Relaxed structures from a DFT study of Al(C2H5)(CH3) adsorbed on Al-terminated D023-ZrAl3(110)

They can include metastable forms and reference structures, such as a clean host or a free molecule. Learned potentials proposed many of the starting structures, and made any amorphous part.

A slab (Al67C3H8Zr18), relaxed in rev-vdW-DF2 with the first 48 atoms held:
96
Lattice="12.1265 0 0 -0.2084 12.1247 0 0 0 25" pbc="T T F"
Al 6.063 0 6
Al 0.993 1.01 6
Al 8.05 2.021 6
Al 2.979 3.031 6
Al 10.036 4.042 6
Al 4.966 5.052 6
Al -0.104 6.062 6
Al 6.952 7.073 6
Al 1.882 8.083 6
Al 8.938 9.094 6
Al 3.869 10.104 6
Al 10.925 11.114 6
Al 3.529 0.505 7.417
Zr 10.662 1.439 7.417
Zr 5.437 2.602 7.417
Al 0.444 3.537 7.417
Al 7.502 4.546 7.417
Zr 2.508 5.481 7.417
Zr 9.41 6.644 7.417
Al 4.416 7.579 7.417
Al 11.474 8.588 7.417
Zr 6.481 9.523 7.417
Zr 1.256 10.685 7.417
Al 8.389 11.62 7.417
Al 6.063 0 8.834
Al 0.993 1.01 8.834
Al 8.05 2.021 8.834
Al 2.979 3.031 8.834
Al 10.036 4.042 8.834
Al 4.966 5.052 8.834
Al -0.104 6.062 8.834
Al 6.952 7.073 8.834
Al 1.882 8.083 8.834
Al 8.938 9.094 8.834
Al 3.869 10.104 8.834
Al 10.925 11.114 8.834
Zr 3.451 0.581 10.25
Al 10.584 1.516 10.25
Al 5.515 2.525 10.25
Zr 0.522 3.46 10.25
Zr 7.423 4.623 10.25
Al 2.43 5.558 10.25
Al 9.488 6.567 10.25
Zr 4.495 7.502 10.25
Zr 11.396 8.665 10.25
Al 6.403 9.599 10.25
Al 1.334 10.608 10.25
Zr 8.467 11.543 10.25
Al 6.063 0 11.585
Al 8.059 2.026 11.586
Al 10.047 4.049 11.588
Al 12.015 6.055 11.579
Al 1.877 8.089 11.579
Al 3.87 10.108 11.59
Al 1.007 1.023 11.724
Al 2.962 3.008 11.723
Al 4.963 5.044 11.674
Al 6.931 7.058 11.743
Al 8.955 9.113 11.738
Al 10.913 11.109 11.717
Zr 5.451 2.582 13.045
Zr 2.498 5.495 13.045
Zr 10.659 1.456 13.056
Zr 9.428 6.639 13.06
Zr 6.484 9.534 13.053
Zr 1.27 10.681 13.054
Al 11.421 8.677 13.348
Al 8.436 11.607 13.34
Al 3.472 0.56 13.405
Al 0.502 3.476 13.412
Al 7.398 4.653 13.391
Al 4.518 7.498 13.398
Al 8.046 2.033 14.241
Al 10.007 4.019 14.233
Al -0.03 6.052 14.212
Al 1.905 8.098 14.233
Al 3.885 10.093 14.244
Al 5.856 12.114 14.242
Al 1.011 1.021 14.549
Al 2.966 3.007 14.546
Al 4.917 5.001 14.455
Al 10.902 11.11 14.543
Al 8.895 9.219 14.554
Al 6.963 7.17 14.81
Al 9.885 6.886 15.716
C 6.645 6.884 16.781
H 5.57 7 16.999
H 6.957 5.891 17.144
H 0.431 7.169 17.429
H 7.173 7.649 17.375
H 11.724 8.732 17.464
C 10.374 7.004 17.631
C 11.715 7.715 17.885
H 10.394 5.982 18.049
H 9.557 7.53 18.154
H 11.929 7.803 18.962

A slab (Al67C3H8Zr18), relaxed in rev-vdW-DF2 with the first 48 atoms held:
96
Lattice="12.1265 0 0 -0.2084 12.1247 0 0 0 25" pbc="T T F"
Al 6.063 0 6
Al 0.993 1.01 6
Al 8.05 2.021 6
Al 2.979 3.031 6
Al 10.036 4.042 6
Al 4.966 5.052 6
Al -0.104 6.062 6
Al 6.952 7.073 6
Al 1.882 8.083 6
Al 8.938 9.094 6
Al 3.869 10.104 6
Al 10.925 11.114 6
Al 3.529 0.505 7.417
Zr 10.662 1.439 7.417
Zr 5.437 2.602 7.417
Al 0.444 3.537 7.417
Al 7.502 4.546 7.417
Zr 2.508 5.481 7.417
Zr 9.41 6.644 7.417
Al 4.416 7.579 7.417
Al 11.474 8.588 7.417
Zr 6.481 9.523 7.417
Zr 1.256 10.685 7.417
Al 8.389 11.62 7.417
Al 6.063 0 8.834
Al 0.993 1.01 8.834
Al 8.05 2.021 8.834
Al 2.979 3.031 8.834
Al 10.036 4.042 8.834
Al 4.966 5.052 8.834
Al -0.104 6.062 8.834
Al 6.952 7.073 8.834
Al 1.882 8.083 8.834
Al 8.938 9.094 8.834
Al 3.869 10.104 8.834
Al 10.925 11.114 8.834
Zr 3.451 0.581 10.25
Al 10.584 1.516 10.25
Al 5.515 2.525 10.25
Zr 0.522 3.46 10.25
Zr 7.423 4.623 10.25
Al 2.43 5.558 10.25
Al 9.488 6.567 10.25
Zr 4.495 7.502 10.25
Zr 11.396 8.665 10.25
Al 6.403 9.599 10.25
Al 1.334 10.608 10.25
Zr 8.467 11.543 10.25
Al 6.063 0 11.585
Al 8.059 2.026 11.586
Al 10.047 4.049 11.588
Al 12.015 6.055 11.579
Al 1.877 8.089 11.58
Al 3.871 10.108 11.59
Al 1.008 1.023 11.724
Al 2.962 3.008 11.723
Al 4.963 5.044 11.674
Al 6.931 7.058 11.743
Al 8.955 9.113 11.738
Al 10.913 11.109 11.717
Zr 5.45 2.582 13.045
Zr 2.498 5.495 13.045
Zr 10.659 1.456 13.056
Zr 9.428 6.64 13.061
Zr 6.484 9.535 13.052
Zr 1.27 10.681 13.054
Al 11.421 8.678 13.348
Al 8.436 11.608 13.339
Al 3.472 0.56 13.405
Al 0.501 3.476 13.412
Al 7.398 4.653 13.391
Al 4.518 7.498 13.398
Al 8.046 2.034 14.241
Al 10.007 4.02 14.233
Al -0.03 6.052 14.214
Al 1.905 8.098 14.233
Al 3.885 10.093 14.244
Al 5.856 12.114 14.242
Al 1.011 1.021 14.549
Al 2.966 3.008 14.546
Al 4.917 5.001 14.455
Al 10.902 11.11 14.542
Al 8.894 9.22 14.554
Al 6.963 7.171 14.81
Al 9.889 6.891 15.717
C 6.644 6.887 16.782
H 5.567 6.998 16.997
H 6.959 5.897 17.147
H 0.422 7.251 17.44
H 7.167 7.655 17.375
H 11.664 8.786 17.478
C 10.371 7.014 17.634
C 11.687 7.767 17.895
H 10.423 5.991 18.046
H 9.536 7.509 18.157
H 11.894 7.858 18.973

A slab (Al67C3H8Zr18), relaxed in rev-vdW-DF2 with the first 48 atoms held:
96
Lattice="12.1265 0 0 -0.2084 12.1247 0 0 0 25" pbc="T T F"
Al 6.063 0 6
Al 0.993 1.01 6
Al 8.05 2.021 6
Al 2.979 3.031 6
Al 10.036 4.042 6
Al 4.966 5.052 6
Al -0.104 6.062 6
Al 6.952 7.073 6
Al 1.882 8.083 6
Al 8.938 9.094 6
Al 3.869 10.104 6
Al 10.925 11.114 6
Al 3.529 0.505 7.417
Zr 10.662 1.439 7.417
Zr 5.437 2.602 7.417
Al 0.444 3.537 7.417
Al 7.502 4.546 7.417
Zr 2.508 5.481 7.417
Zr 9.41 6.644 7.417
Al 4.416 7.579 7.417
Al 11.474 8.588 7.417
Zr 6.481 9.523 7.417
Zr 1.256 10.685 7.417
Al 8.389 11.62 7.417
Al 6.063 0 8.834
Al 0.993 1.01 8.834
Al 8.05 2.021 8.834
Al 2.979 3.031 8.834
Al 10.036 4.042 8.834
Al 4.966 5.052 8.834
Al -0.104 6.062 8.834
Al 6.952 7.073 8.834
Al 1.882 8.083 8.834
Al 8.938 9.094 8.834
Al 3.869 10.104 8.834
Al 10.925 11.114 8.834
Zr 3.451 0.581 10.25
Al 10.584 1.516 10.25
Al 5.515 2.525 10.25
Zr 0.522 3.46 10.25
Zr 7.423 4.623 10.25
Al 2.43 5.558 10.25
Al 9.488 6.567 10.25
Zr 4.495 7.502 10.25
Zr 11.396 8.665 10.25
Al 6.403 9.599 10.25
Al 1.334 10.608 10.25
Zr 8.467 11.543 10.25
Al 6.068 -0.001 11.582
Al 8.053 2.018 11.584
Al 10.037 4.04 11.584
Al -0.099 6.067 11.58
Al 3.868 10.098 11.559
Al 1.006 1.017 11.709
Al 2.968 3.014 11.722
Al 4.976 5.072 11.733
Al 6.931 7.059 11.718
Al 1.869 8.083 11.691
Al 8.95 9.106 11.717
Al 10.915 11.098 11.716
Zr 6.477 9.531 13.047
Zr 1.274 10.688 13.033
Zr 10.656 1.44 13.055
Zr 5.445 2.6 13.053
Zr 2.465 5.487 13.054
Zr 9.4 6.632 13.052
Al 3.483 0.547 13.341
Al 0.49 3.446 13.349
Al 7.437 4.605 13.396
Al 4.417 7.559 13.376
Al 11.465 8.624 13.387
Al 8.464 11.55 13.424
Al 6.076 0.002 14.235
Al 8.047 2.015 14.239
Al 10.012 4.029 14.243
Al 11.927 6.047 14.219
Al 3.888 10.146 14.195
Al 1.021 1.001 14.54
Al 3.034 2.94 14.544
Al 6.905 7.059 14.546
Al 8.96 9.095 14.536
Al 10.943 11.081 14.535
Al 4.966 5.043 14.566
Al 1.89 8.154 14.589
Al 1.996 5.24 15.711
C 1.811 8.312 16.619
H 11.902 9.087 16.795
H 2.279 9.292 16.827
H -0.123 7.338 17.015
H 2.465 7.576 17.125
C 0.403 8.286 17.222
C 1.7 4.857 17.619
H 1.123 3.923 17.717
H 2.662 4.708 18.135
H 1.151 5.657 18.135
H 0.412 8.421 18.317

A slab (Al67C3H8Zr18), relaxed in rev-vdW-DF2 with the first 48 atoms held:
96
Lattice="12.1265 0 0 -0.2084 12.1247 0 0 0 25" pbc="T T F"
Al 6.063 0 6
Al 0.993 1.01 6
Al 8.05 2.021 6
Al 2.979 3.031 6
Al 10.036 4.042 6
Al 4.966 5.052 6
Al -0.104 6.062 6
Al 6.952 7.073 6
Al 1.882 8.083 6
Al 8.938 9.094 6
Al 3.869 10.104 6
Al 10.925 11.114 6
Al 3.529 0.505 7.417
Zr 10.662 1.439 7.417
Zr 5.437 2.602 7.417
Al 0.444 3.537 7.417
Al 7.502 4.546 7.417
Zr 2.508 5.481 7.417
Zr 9.41 6.644 7.417
Al 4.416 7.579 7.417
Al 11.474 8.588 7.417
Zr 6.481 9.523 7.417
Zr 1.256 10.685 7.417
Al 8.389 11.62 7.417
Al 6.063 0 8.834
Al 0.993 1.01 8.834
Al 8.05 2.021 8.834
Al 2.979 3.031 8.834
Al 10.036 4.042 8.834
Al 4.966 5.052 8.834
Al -0.104 6.062 8.834
Al 6.952 7.073 8.834
Al 1.882 8.083 8.834
Al 8.938 9.094 8.834
Al 3.869 10.104 8.834
Al 10.925 11.114 8.834
Zr 3.451 0.581 10.25
Al 10.584 1.516 10.25
Al 5.515 2.525 10.25
Zr 0.522 3.46 10.25
Zr 7.423 4.623 10.25
Al 2.43 5.558 10.25
Al 9.488 6.567 10.25
Zr 4.495 7.502 10.25
Zr 11.396 8.665 10.25
Al 6.403 9.599 10.25
Al 1.334 10.608 10.25
Zr 8.467 11.543 10.25
Al 8.05 2.021 11.585
Al 10.032 4.04 11.589
Al 12.016 6.068 11.581
Al 1.889 8.091 11.58
Al 3.861 10.092 11.586
Al 5.85 12.115 11.586
Al 1.009 1.032 11.746
Al 2.987 3.035 11.674
Al 4.988 5.07 11.723
Al 6.94 7.058 11.724
Al 8.944 9.106 11.716
Al 10.907 11.097 11.738
Zr 5.458 2.59 13.042
Zr 2.494 5.491 13.045
Zr 10.65 1.436 13.051
Zr 9.414 6.629 13.054
Zr 6.464 9.526 13.056
Zr 1.26 10.666 13.067
Al 11.383 8.637 13.344
Al 8.401 11.574 13.339
Al 3.422 0.606 13.399
Al 0.524 3.438 13.398
Al 7.445 4.602 13.403
Al 4.48 7.521 13.412
Al 6.05 0.005 14.241
Al 8.06 2.02 14.242
Al 10.046 4.024 14.243
Al 12.008 6.038 14.235
Al 1.895 8.006 14.215
Al 3.89 10.134 14.231
Al 3.028 3.081 14.453
Al 4.991 5.063 14.546
Al 6.942 7.054 14.549
Al 8.941 9.116 14.541
Al 10.794 11.159 14.553
Al 0.898 1.003 14.81
Al 0.986 10.171 15.716
C 1.11 1.325 16.802
H 3.24 1.821 17.003
H 0.761 2.361 16.97
H 2.889 0.111 17.252
H 0.363 0.686 17.307
C 2.493 1.126 17.427
C 0.924 9.703 17.627
H 0.262 8.836 17.779
H 1.922 9.437 18.006
H 0.536 10.537 18.231
H 2.488 1.289 18.518

A slab (Al67C3H8Zr18), relaxed in rev-vdW-DF2 with the first 48 atoms held:
96
Lattice="12.1265 0 0 -0.2084 12.1247 0 0 0 25" pbc="T T F"
Al 6.063 0 6
Al 0.993 1.01 6
Al 8.05 2.021 6
Al 2.979 3.031 6
Al 10.036 4.042 6
Al 4.966 5.052 6
Al -0.104 6.062 6
Al 6.952 7.073 6
Al 1.882 8.083 6
Al 8.938 9.094 6
Al 3.869 10.104 6
Al 10.925 11.114 6
Al 3.529 0.505 7.417
Zr 10.662 1.439 7.417
Zr 5.437 2.602 7.417
Al 0.444 3.537 7.417
Al 7.502 4.546 7.417
Zr 2.508 5.481 7.417
Zr 9.41 6.644 7.417
Al 4.416 7.579 7.417
Al 11.474 8.588 7.417
Zr 6.481 9.523 7.417
Zr 1.256 10.685 7.417
Al 8.389 11.62 7.417
Al 6.063 0 8.834
Al 0.993 1.01 8.834
Al 8.05 2.021 8.834
Al 2.979 3.031 8.834
Al 10.036 4.042 8.834
Al 4.966 5.052 8.834
Al -0.104 6.062 8.834
Al 6.952 7.073 8.834
Al 1.882 8.083 8.834
Al 8.938 9.094 8.834
Al 3.869 10.104 8.834
Al 10.925 11.114 8.834
Zr 3.451 0.581 10.25
Al 10.584 1.516 10.25
Al 5.515 2.525 10.25
Zr 0.522 3.46 10.25
Zr 7.423 4.623 10.25
Al 2.43 5.558 10.25
Al 9.488 6.567 10.25
Zr 4.495 7.502 10.25
Zr 11.396 8.665 10.25
Al 6.403 9.599 10.25
Al 1.334 10.608 10.25
Zr 8.467 11.543 10.25
Al 6.064 -0.001 11.587
Al 8.05 2.02 11.587
Al 10.04 4.044 11.586
Al -0.101 6.07 11.587
Al 1.874 8.08 11.587
Al 3.866 10.1 11.587
Al 1.006 1.023 11.719
Al 2.968 3.017 11.723
Al 4.98 5.064 11.724
Al 6.94 7.06 11.719
Al 8.953 9.106 11.723
Al 10.913 11.1 11.722
Zr 10.653 1.444 13.05
Zr 2.488 5.5 13.044
Zr 5.446 2.593 13.058
Zr 9.414 6.634 13.061
Zr 6.476 9.531 13.05
Zr 1.265 10.68 13.061
Al 3.473 0.561 13.413
Al 0.503 3.472 13.358
Al 7.444 4.601 13.412
Al 4.482 7.519 13.361
Al 11.42 8.641 13.424
Al 8.455 11.555 13.417
Al 8.051 2.016 14.241
Al 10.034 4.032 14.241
Al 11.993 6.04 14.238
Al 1.906 8.111 14.238
Al 3.878 10.105 14.241
Al 5.859 12.123 14.241
Al 1.004 1.035 14.543
Al 2.992 3.031 14.547
Al 6.928 7.06 14.544
Al 8.947 9.102 14.549
Al 10.917 11.105 14.549
Al 4.965 5.04 14.552
Al 2.287 5.663 16.011
H 0.403 3.9 16.548
H 4.033 7.568 16.692
C 1.041 4.57 17.151
C 3.325 6.892 17.195
H 0.353 5.281 17.65
H 2.458 3.003 17.761
H 2.625 7.508 17.786
H 3.901 6.291 17.921
C 1.791 3.754 18.219
H 1.1 3.208 18.882
H 2.417 4.395 18.859
